First-principles data

With HSE06@PBE, we obtain for tetragonal Rb2HgF4 (I4/mmm, no. 139) a computed E_gap of 3.67 eV.
With DFT-PBE, we obtain for tetragonal Sr2RuTiO6 (P4/mmm, no. 123) ((001)-plane biaxial strain: +1.6%) (remark: doubtful) a largest on-site spin moment of 0.499 μB.
With DFT-PBE, we obtain for 2H-aluminum monophosphide ((0001)-plane biaxial strain: +1%) a computed minimum direct band gap of 2.253 eV. Experimentally, unstrained AlP (F-43m) has a smallest direct gap of 3.56 eV (300 K).
Calculations on InGa2AlO6 (R3) with HSE06@PBE yield a computed minimum direct band gap of 4.147 eV.
With HSE06@PBE, we obtain for CdZn2Se3 (P3m1) (remark: doubtful: differences from other cells or methods may come from unequal k-meshes, smearings or other settings) a computed minimum direct band gap of 1.544 eV.
Calculations on monoclinic Sb2SeTe2 (C2/m, no. 12) ((001)-plane biaxial strain: +0.5%) with DFT-PBEsol yield a lattice parameter a of 19.93 Å, a length of lattice vector b of 4.209 Å, a c-axis lattice parameter of 7.217 Å, a mass density of 6.406 g/cm3, a nearest-neighbor distance averaged over all atoms of 2.892 Å and a shortest center-to-vertex distance in the Te coordination polyhedron of 2.980 Å.
Calculations on orthorhombic SbB7N8 (Amm2, no. 38) with rev-vdW-DF2 yield an average volume per atom of 10.2 Å³ per atom.
Calculations on trigonal AuSn2Sb2 (P-3m1, no. 164) (under an applied pressure of 2 GPa) with PET-MAD-S 1.6 (machine-learned potential) yield an average volume per atom of 24.7 Å³ per atom.
With r2SCAN+rVV10, we obtain for B2 ruthenium monoaluminide (Pm-3m, no. 221) ((001)-plane biaxial strain: +1%) a DOS near E_F (about ±0.2 eV) of 0.762 states/eV per atom and an average electron speed at the Fermi level of 5.760 10⁵ m/s.
Calculations on rhombohedral LaLuB6C6 (R3m, no. 160) with DFT-PBEsol (remark: doubtful) yield a c-axis lattice parameter of 12.52 Å.
With DFT-PBE, we obtain for cubic Pb2SnTiO6 (Fm-3m, no. 225) a heat of formation of -1.80 eV per atom.
Calculations on WMoS2Se2 (P-6m2) (-1.5% biaxial strain in the (0001) plane) with PBE+D3(BJ) (remark: without LO-TO splitting) yield a highest phonon wavenumber at q = 0 (without LO–TO splitting) of 463 cm-1.
Calculations on rhombohedral zinc silicon nitride (ZnSiN2) (R3m, no. 160) (under an applied pressure of 9 GPa) with DFT-PBEsol yield a computed E_gap of 0.93 eV.
Calculations on tetragonal GaN5O14 (I-4, no. 82) (under an applied pressure of 1.5 GPa) with r2SCAN+D3(BJ) yield a (V − V_0)/V_0 of -7.875 %.
With TPSS, we obtain for tetragonal PtAg2 (I4/mmm, no. 139) a DOS near E_F (about ±0.2 eV) of 0.407 states/eV per atom and an average electron speed at the Fermi level of 8.352 10⁵ m/s.
Calculations on tetragonal TiNbO4 (I41/a, no. 88) with DFT-PBEsol yield a heat of formation of -2.82 eV per atom.